## wurtzite ZnO, As_O, charge +1, spin 1, about C1 symmetry, nucleus: Zn with 3 O at 1.92 Å and 1 As at 2.47 Å, 2.47 Å from the atom with the most spin
HSE06 hybrid DFT results
⁶⁷Zn electric quadrupole coupling e²qQ/h: 47.6 MHz
EFG asymmetry (Vxx − Vyy)/Vzz: 0.04
net unpaired spin inside the atomic Voronoi polyhedron: 0.119 electrons
s-orbital spin population in the atom's PAW sphere: -0.001 electrons
spin-up minus spin-down p occupation in the atom's PAW sphere: 0.031 electrons
integrated d spin density inside the atomic PAW sphere: 0.038 electrons

## indium gallium zinc oxide InGaZnO₄ (space group P2/m, no. 10), (Sn_In + Zn_Ga) complex, Ga and Zn ordered in rows, charge +1, spin 1/2, on the In site with 6 O at a mean 2.19 Å, about Cs symmetry, nucleus: Zn with 4 O at 1.97 Å, part of the defect, 2.52 Å from the atom with the most spin
r2SCAN on HSE06 geometries results
⁶⁷Zn electric quadrupole coupling e²qQ/h: 10.4 MHz
net unpaired spin inside the atomic Voronoi polyhedron: 0.024 electrons